First-principles data

| compound | symmetry | system | functional | remark | ΔE_sub [eV] |
|---|---|---|---|---|---|
| Zn₂SSe | P4̄m2 | zinc-site indium (next to 4 S), 1/16 substitution | vdW-DF2 | doubtful: it includes the strain energy of another functional's geometry | 1.4 |